* NiTi (010) (space group Pnma), 6.1 Å thick layer: r2SCAN meta-GGA γ_surf 2.41 J/m²
* A-gadolinium sesquioxide (0001), 17.5 Å thick layer: rigid-ion Morse (force field) γ_surf 0.55 J/m²
* OsSbTe (001) (space group P21/c), 9.2 Å thick layer: HSE03 (remark: doubtful: it includes the strain energy of another functional's geometry) γ_surf 1.18 J/m²
* TiMo2Al2 (100) (space group P4/mbm), 10.1 Å thick layer: r²SCAN+SOC γ_surf 2.82 J/m²
* La2AsSe (space group P4/mmm), (110) surface, 15.2 Å film: r²SCAN+SOC (remark: doubtful: it includes the strain energy of another functional's geometry) γ_surf 0.61 J/m²
* MgZn5Se4Te2 (space group P31m), (10-10) surface, 12.4 Å film: r2SCAN meta-GGA γ_surf 0.30 J/m²
* Mo5Ag (100) (space group P2/m), 10.7 Å thick layer: EAM (force field) γ_surf 2.43 J/m²
* Ta7Ir6 (10-11) (space group R-3m), 13.4 Å thick layer: r²SCAN+SOC (remark: doubtful: it includes the strain energy of another functional's geometry) γ_surf 2.99 J/m²
* LaAuS2 (010) (space group C2/m), 4.6 Å thick layer: PBEsol+D3(BJ) (remark: doubtful: it includes the strain energy of another functional's geometry) γ_surf 0.73 J/m²
* α-PbCl2-type manganous fluoride (001), 13.7 Å thick layer: vdW-DF2 (remark: not the ground state; doubtful: it includes the strain energy of another functional's geometry) γ_surf 0.38 J/m²
* Ba2PI (11-20) (space group R-3m), 4.7 Å thick layer: r²SCAN+SOC (remark: doubtful: it includes the strain energy of another functional's geometry) γ_surf 0.46 J/m²
* HfNbMnCo (110) (space group F-43m), 6.5 Å thick layer: SevenNet-0 (machine-learned potential) γ_surf 2.09 J/m²
* ThNiAl (10-10) (space group P-62m), 6.0 Å thick layer: HSE06 hybrid DFT (remark: doubtful: it includes the strain energy of another functional's geometry) γ_surf 1.60 J/m²
* W3GeSi5 (space group I4mm), (110) surface, 9.1 Å film: DFT (PBEsol) γ_surf 2.40 J/m²
* SrSnF6 (001) (space group Fm-3m), 8.7 Å thick layer: DFT (PBEsol) γ_surf 0.26 J/m²
* CoRhAs2 (010) (space group P21/m), 7.0 Å thick layer: PET-OMat-S (machine-learned potential) γ_surf 1.04 J/m²